[r²SCAN] Cu-substituted CdTe (F-43m, 3.12% Cu occupancy on the Cd site, 4.5×10²⁰ cm⁻³), ordered neutral dopants, r2SCAN+rVV10 lattice parameters of the pristine host, spin-orbit coupling neglected (remark: not checked against measurements): mean energy of the Cu d level in the valence band (above the valence band edge) = -0.32 eV, bottom of the Cu d level in the valence band (above the valence band edge) = -0.53 eV, top of the Cu d level in the valence band (above the valence band edge) = -0.27 eV, filling of the Cu d level in the valence band = 100 %, share on Cu of the Cu d level in the valence band = 30 %